With HSE06-D3(BJ) on r2SCAN+rVV10 geometries, we obtain for a bilayer of GaSe-type Ga2SSe (S-Ga-Ga-Se from the bottom) on ZrS2 in AbC BaaB stacking (stacking listed bottom to top, anions in uppercase, layers strained to a common in-plane lattice constant) (remark: not checked against measurements; sensitive to the layer spacing, which this method didn't relax) an energy relative to AbC AccA stacking of 11.78 meV per unit cell.
Calculations on a bilayer of GaSe-type Ga2SSe (Se-Ga-Ga-S from the bottom) on SnS2 in AbC CbbC stacking (stacking listed bottom to top, anions in uppercase, layers strained to a common in-plane lattice constant) with optB86b-vdW (remark: not checked against measurements; sensitive to the choice of valence shells) yield an energy relative to AbC AccA stacking of 74.89 meV per unit cell and a vertical separation between the closest atomic planes of neighboring layers of 3.751 Å.
Calculations on a bilayer of GaSe-type GaInS2 (S-In-Ga-S from the bottom) on SnS2 midway between AbC AccA and AbC BaaB stacking (stacking listed bottom to top, anions in uppercase, layers strained to a common in-plane lattice constant) with r2SCAN+rVV10 (remark: not checked against measurements) yield an energy relative to AbC AccA stacking of 17.50 meV per unit cell, a vertical separation between the closest atomic planes of neighboring layers of 3.202 Å and a change in electrostatic potential from the bottom vacuum to the top vacuum of 431.0 mV.
Calculations on a bilayer of GaSe-type Ga2SeTe (Se-Ga-Ga-Te from the bottom) on ZrSe2 in AbC BaaB stacking (stacking listed bottom to top, anions in uppercase, layers strained to a common in-plane lattice constant) with rev-vdW-DF2 (remark: not checked against measurements; rough, as the gap is nearly or fully closed; sensitive to the choice of valence shells) yield an energy relative to AbC AccA stacking of 13.42 meV per unit cell and a vertical separation between the closest atomic planes of neighboring layers of 3.146 Å.
Calculations on an antiparallel bilayer of GaSe-type AlSe on ZrS2 midway between AbC AccA and AbC BaaB stacking (stacking listed bottom to top, anions in uppercase, layers strained to a common in-plane lattice constant) with LDA (remark: not checked against measurements) yield an energy relative to AbC AccA stacking of 22.14 meV per unit cell, a vertical separation between the closest atomic planes of neighboring layers of 3.092 Å and a change in electrostatic potential from the bottom vacuum to the top vacuum of 129.1 mV.
Calculations on an antiparallel bilayer of GaSe-type AlSe on SnS2 with its upper layer shifted 7/12 of the cell's long diagonal from AbC CbbC stacking (notation read upward, anions as capital letters, coherently strained to a shared lattice, AbC-AccA at 1/3) with r2SCAN+rVV10 (remark: not checked against measurements) yield an energy relative to AbC AccA stacking of 12.03 meV per unit cell, a vertical separation between the closest atomic planes of neighboring layers of 3.296 Å and a change in electrostatic potential from the bottom vacuum to the top vacuum of 57.8 mV.
With HSE06-D3(BJ) on r2SCAN+rVV10 geometries, we obtain for a bilayer of GaSe-type GaInS2 (S-Ga-In-S from the bottom) on ZrS2 midway between AbC AccA and AbC BaaB stacking (stacking listed bottom to top, anions in uppercase, layers strained to a common in-plane lattice constant) (remark: not checked against measurements; sensitive to the layer spacing, which this method didn't relax) an energy relative to AbC AccA stacking of 25.07 meV per unit cell.